formula  symmetry  method  frequency of the lowest Γ-point optical mode (negative values denote imaginary frequencies) [cm⁻¹]
B20 RuGe  P213  LDA  119.0